Calculated properties

Compound & Symmetry & Case & Method & Remark & Result & experiment \\
\hline
LaV6Sn6 & P6/mmm & - & DFT (PBEsol) & - & length of lattice vector a 5.490 Å; c-axis lattice parameter 9.189 Å; density 8.008 g/cm³; average nearest-neighbor distance 2.803 Å; minimum interatomic distance 2.745 Å & - \\
Ca3Pt4Ga2 & C2/m & (010)-oriented surface, thickness t = 4.2 Å & HSE06 hybrid DFT & doubtful & electronic density of states near the Fermi level (within about 0.2 eV) 0.359 states/eV per atom & - \\
A15 V3Sb & - & - & PBEsol+DMFT & - & largest long-lived d-shell local moment in the paramagnetic state 0.167 μ_B; highest instantaneous on-site magnetic moment of the d electrons 1.909 μ_B & - \\
HfZr5C5 & P-1 & - & vdW-DF2 & - & electronic density of states near the Fermi level (within about 0.4 eV) 0.334 states/eV per atom & - \\
SnTiF6 & C2/c & point defect Sn_Ti^{0}, 48-atom cell, chemical potentials of the pure elements & WC & doubtful: it includes the strain energy of another functional's geometry & ΔEf 5.62 eV & - \\
Rb2PtH6 & Fm-3m & Sr substituting for Rb, 1 in 16 & DSH & doubtful: the k-mesh, or the interpolation on it, may be too coarse & theoretical max. energy gap near EF 5.113 eV & - \\
Mn2GeBr6 & C2/m & - & DFT-LDA & - & max. atomic spin moment ms 4.339 μ_B & - \\
TiMoSi2C4 & P3m1 & - & vdW-DF3-opt1 & - & electronic density of states near the Fermi level (within about 0.4 eV) 0.357 states/eV per atom & - \\
Cs2K2Mg4Sb3As & I4mm & - & HSE06 hybrid DFT & - & shear sound speed (polycrystalline) 1.839 km/s; Debye temperature ΘD from the average sound velocity 187.7 K & - \\
InGa2Al2N5 & Imm2 & point defect V_Ga^{0}, 30-atom cell, chemical potentials of the pure elements & MACE-MPA-0 (machine-learned potential) & - & ΔEf 7.04 eV & - \\
CrN & I4/m & (110)-oriented surface, thickness t = 15.9 Å & SOGGA & - & electronic density of states near the Fermi level (within about 0.2 eV) 0.893 states/eV per atom & - \\
BaMgAg2In & I-4m2 & - & GAM & - & electronic density of states near the Fermi level (within about 0.2 eV) 0.592 states/eV per atom & - \\
LiNbO3-type MgTiO3 & - & point defect In_Mg, 1 in every 8 substituted & HSE06 hybrid DFT & - & theoretical max. energy gap near EF 4.626 eV; theoretical E_gap (HOMO-LUMO) 0.000 eV; net μ_spin per cell 1 μ_B; max. atomic spin moment ms 0.165 μ_B & undoped MgTiO3 (geikielite, R-3): band gap = 3.7 eV \\
LaPdSi & P213 & - & MACE-MPA-0 (machine-learned potential) & - & formation energy per atom -0.91 eV/atom & - \\
Sc4NS & C2/m & (010)-oriented surface, thickness t = 8.4 Å & r2SCAN meta-GGA & - & electronic density of states near the Fermi level (within about 0.2 eV) 0.914 states/eV per atom & - \\
Ta2N & P-31m & Sr substituting for Ta, 1 in 18 & r2SCAN+rVV10 & - & electronic density of states near the Fermi level (within about 0.4 eV) 0.307 states/eV per atom & - \\
PbCd3S4 & Cm & point defect Se_S (next to 3 Cd), 1 in every 16 substituted & DFT (PBEsol) & - & theoretical max. energy gap near EF 1.215 eV; theoretical E_gap (HOMO-LUMO) 1.215 eV & - \\
Ba3WO6 & C2/m & (010)-oriented surface, thickness t = 9.1 Å & HSE12 & - & ionization potential 6.01 eV & - \\
BiSb5SeTe8 & Cm & - & rVV10 & - & formation energy per atom -0.14 eV/atom & - \\
BaRh6Ge4 & P-6m2 & - & r2SCAN+SOC & - & electronic density of states near the Fermi level (within about 0.4 eV) 0.403 states/eV per atom & - \\
Y3Ni2Zn & P4/mmm & - & PET-OMat-S (machine-learned potential) & - & Voigt–Reuss–Hill shear modulus 32.25 GPa; Young's modulus (Voigt–Reuss–Hill average) 84.44 GPa; C11 124.8 GPa; C12 50.56 GPa; C13 50.10 GPa; C33 113.4 GPa & - \\
NaAgF2 & P63/mmc & point defect K_Na, 1 in every 8 substituted & DD-PBE0 & - & theoretical max. energy gap near EF 4.970 eV; theoretical E_gap (HOMO-LUMO) 4.970 eV & - \\
WMoSe2Te2 & C2/m & - & vdW-DF & doubtful & electron effective mass m* 0.62 mₑ & - \\
LuSBr & Pmmn & point defect P_S, 1 in every 8 substituted & rVV10 & - & net μ_spin per cell 1 μ_B; max. atomic spin moment ms 0.500 μ_B & - \\
Au2Zn2In & I4/mmm & - & r2SCAN meta-GGA & - & length of lattice vector a 3.731 Å; c-axis lattice parameter 13.18 Å & - \\
Rb2Te5 & C2/m & (110) surface, 20.2 Å film & HSE06 hybrid DFT & - & surface energy per unit area 0.10 J/m^2 & - \\
Hf13Re2Te10 & I4 & two widely spaced dopants & HSE06 hybrid DFT & - & electronic density of states near the Fermi level (within about 0.4 eV) 0.310 states/eV per atom & - \\
Li4S3OH4 & Pm & - & r2SCAN meta-GGA & - & V/N 13.3 Å^3/atom & - \\
Ti4Ag3 & I4/mmm & point defect Hf_Ti (site 1 of 2), 1 in every 20 substituted & r2SCAN meta-GGA & - & substitution energy 0.07 eV & - \\
CaZn2P2 & P-3m1 & (10-11)-oriented surface, thickness t = 9.2 Å & DFT (PBEsol) & - & electron affinity χ 3.88 eV & - \\
Ba6Ni5O15 & R32 & point defect Ag_Ni (site 2 of 3), 1 in every 5 substituted & SOGGA11 & - & net μ_spin per cell 3 μ_B; max. atomic spin moment ms 0.764 μ_B & - \\
VTi3C3N & R3m & - & vdW-DF-cx & - & electronic density of states near the Fermi level (within about 0.2 eV) 0.343 states/eV per atom & - \\